Calculated properties

We ran r²SCAN on Mg₂Cu₃Ge₂ [C2/m] and found that its partial DOS of Cu 3d states at EF per eV and Cu atom is 0.11, its partial DOS of Ge 4s states at EF per eV and Ge atom is 0.058 and its partial DOS of Ge 4p states at EF per eV and Ge atom is 0.47. When Cu₄In [I4/m] is calculated with r²SCAN, the partial DOS of Cu 3d states at EF per eV and Cu atom is 0.092, the partial DOS of In 5s states at EF per eV and In atom is 0.11 and the partial DOS of In 5p states at EF per eV and In atom is 0.46. When Nb₂V₃Ni [R3̄m] is calculated with r²SCAN, the partial DOS of Nb 4d states at EF per eV and Nb atom is 1.02, the partial DOS of V 3d states at EF per eV and V atom is 1.05 and the partial DOS of Ni 3d states at EF per eV and Ni atom is 0.89. When Pd₅PtSe₁₂ [C2/m] is calculated with r²SCAN+rVV10, the partial DOS of Pd 4d states at EF per eV and Pd atom is 0.26, the partial DOS of Pt 5d states at EF per eV and Pt atom is 0.13 and the partial DOS of Se 4p states at EF per eV and Se atom is 0.29. When InGeTe₃ [P2₁/m] is calculated with r²SCAN+rVV10, the partial DOS of In 5s states at EF per eV and In atom is 0.026, the partial DOS of In 5p states at EF per eV and In atom is 0.051, the partial DOS of Ge 4s states at EF per eV and Ge atom is 0.18, the partial DOS of Ge 4p states at EF per eV and Ge atom is 0.10, the partial DOS of Te 5s states at EF per eV and Te atom is 0.009 and the partial DOS of Te 5p states at EF per eV and Te atom is 0.36. When Y₂MgInC [P4/mmm] is calculated with r²SCAN, the partial DOS of Y 4d states at EF per eV and Y atom is 0.65, the partial DOS of In 5s states at EF per eV and In atom is 0.026, the partial DOS of In 5p states at EF per eV and In atom is 1.02 and the partial DOS of C 2p states at EF per eV and C atom is 0.48. When Ba2AuGa4Al3 [P-4m2] is calculated with r²SCAN, the partial DOS of Ba 5d states at EF per eV and Ba atom is 0.36, the partial DOS of Au 5d states at EF per eV and Au atom is 0.12, the partial DOS of Ga 4s states at EF per eV and Ga atom is 0.050, the partial DOS of Ga 4p states at EF per eV and Ga atom is 0.35 and the partial DOS of Al 3p states at EF per eV and Al atom is 0.22. We ran r²SCAN on Sr₂Pt₂Ga [Immm] and found that its partial DOS of Sr 4d states at EF per eV and Sr atom is 0.28, its partial DOS of Pt 5d states at EF per eV and Pt atom is 0.19, its partial DOS of Ga 4s states at EF per eV and Ga atom is 0.050 and its partial DOS of Ga 4p states at EF per eV and Ga atom is 0.65.